DFT results

* F-terminated amorphous SiO2 (4.1 F nm⁻²), surface O atom (bonded to Si, and to C of the adsorbate; 2.1 Å below the adsorbate-free surface's top heavy atom) beside reacted butanal (inserted into a surface Si-O bond), coverage 0.69 per nm²: r2SCAN on r2SCAN+rVV10 geometries (remark: one small patch, and a learned potential made the glass; the surface is metastable, as it has a lower form; other products may be lower) Bader charge of O (ground state) -1.41 e, Bader charge of O (with the core hole, counting its charge) -0.79 e